Computed values

1. Sr2ZnAl3 [Cm], Ca_{Sr} (site 2 of 2), 1 in 8: DFT-r2SCAN D(E) averaged from about 0.4 eV below to about 0.4 eV above EF 0.402 states/eV per atom
2. (1 0 0) ZrAu2 surface [I4/mmm], 7.1 Å film: DFT-PBEsol D(E) averaged from about 0.2 eV below to about 0.2 eV above EF 0.830 states/eV per atom